DFT results

Q: What does HSE06 give for Ge11Sn5 (#156)?
A: The calculated band-gap energy is 0.0 eV.

Task: estimate the PBEsol result for RuAu (#164).
Answer: lowest optical phonon frequency at Γ (imaginary shown as negative) 38.99 cm-1, ab-plane electron-phonon resistivity at 300 K 12.90 micro-ohm cm, phonon resistivity ρ_ph parallel to c at T = 300 K 29.74 micro-ohm cm, EPC constant λ 0.470 and conduction-electron mean free path at 300 K 5.957 nm

Q: What does PBEsol give for RbAlC2O6 (#148) (remark: without LO-TO splitting)?
A: The highest optical phonon frequency at Γ is 1434 cm-1.

Q: What does r²SCAN+rVV10 give for TiWS2Te2 (#187)?
A: The volume is 22 Å³ per atom.